Computed values

CdZnTe₂ [P3m1, No. 156], Zn_Cd⁰, 36-atom cell, chemical potentials of the pure elements
functional: SevenNet-l3i5 (machine-learned potential)
formation energy E_f: -0.06 eV

In6GaBi2, (001) film, about 8 Å thick (on the ordered crystal's own axes), with Hg for the outermost In
functional: BLYP
remark: doubtful
DOS near EF (about ±0.2 eV): 0.498 states/eV per atom

ε-TiO
functional: vdW-DF2
DOS near EF (about ±0.4 eV): 0.248 states/eV per atom

Fe₂RuSn₃ [Imma, No. 74]
functional: r2SCAN
net magnetic moment μ: 0.82 μ_B/atom

Na4AgI5 [R-3m]
functional: HSE06
calculated bandgap: 3.71 eV

KVS₂O₈ [R3̄, No. 148], F_O (4-fold site), 1/32 substitution
functional: r2SCAN+rVV10
total spin magnetic moment of the cell: 9 μ_B
maximum spin magnetic moment on a single atom: 1.909 μ_B

In8P5As3 [Cm]
functional: DD-r2SCANH
calculated largest gap near EF: 1.040 eV
calculated gap between the highest occupied and lowest unoccupied levels: 1.040 eV

SrPt₄P₆ [C2/c, No. 15], Si_P (site 3 of 3), 1/24 substitution
functional: WC
remark: doubtful: it includes the strain energy of another functional's geometry
ΔE_sub: 0.86 eV